Calculations on FePdPt4Sb (#123) with GGA-PBEsol yield an average volume per atom of 16.3 Å^3/atom. With evGW@r2SCAN, we obtain for In3Ga2N5 (C2/m) (on the lattice of In3Al2N5) a calculated energy band gap of 1.71 eV. Calculations on Ag3FrK2Sb2 (#166) with r²SCAN yield an a-axis lattice constant of 6.310 Å, a lattice constant c of 23.19 Å, a mass density of 5.408 g/cm³ and a mean distance to the closest neighbouring atom of 3.117 Å. With HSE12s, we obtain for Fe2HfPd9 (#123) ((110) in-plane biaxial strain of +2%, no out-of-plane cell relaxation) a magnetization M of 0.77 μ_B/atom.